Simulation summary

polar o-phase (Pca21) HfO2 (101) film with 8 layers of metal ions and vacuum on both sides, c as polar axis, F⁻ bound to the positive polar surface and F on O sites of the negative one, areal density 2 per 36 Å² each
functional: LDA on r2SCAN+rVV10 geometries
remark: not checked against measurements; includes the effect of the field from its faces' net charge; it may have no barrier to the lower form; only metastable
excess energy per surface area (mean of both faces, relative to the crystal and free HF and H2O at 0 K): 0.948 J/m²
energy relative to the bulk monoclinic (P21/c) phase and free HF and H2O at 0 K: 317.8 meV per cation
energy change from the bare film (per pair of charges put on the faces, taking up HF and giving off H2O, negative if favorable): -2.858 eV

polar o-phase (Pca21) ZrO2 (111) film with 5 layers of metal ions and vacuum on both sides, polar axis [001], H2O-covered surfaces (5 H2O/46 Å² each)
functional: LDA on r2SCAN+rVV10 geometries
remark: not checked against measurements; includes the effect of the field from its faces' net charge
excess energy per surface area (mean of both faces, relative to the crystal and free H2O at 0 K): -0.990 J/m²
energy relative to the bulk monoclinic (P21/c) phase and free H2O at 0 K: -242.7 meV per cation

polar o-phase (Pca21) Hf0.5Zr0.5O2 (101) film with 8 layers of metal ions and vacuum on both sides, polar axis along c, alternating Hf/Zr layers, 1 OH⁻ added to the positive face and 1 H⁺ to the negative face per 1×2 cell (74 Å²)
functional: r2SCAN on r2SCAN+rVV10 geometries
remark: not checked against measurements; includes the effect of the field from its faces' net charge
excess energy per surface area (mean of both faces, relative to the crystal and free H2O at 0 K): 1.556 J/m²
energy relative to the bulk monoclinic (P21/c) phase and free H2O at 0 K: 501.4 meV per cation
energy change from the bare film (per pair of charges put on the faces, taking up H2O, negative if favorable): -3.628 eV